Simulation summary

beta-BeO, ε_biax = -2% in the (001) plane; PBEsol; lowest zone-centre optic mode frequency (negative when imaginary) 169.5 cm⁻¹; direction-averaged optical dielectric constant 3.048; vs experiment: unstrained BeO (P63mc): electronic permittivity 2.9 (square of refractive index)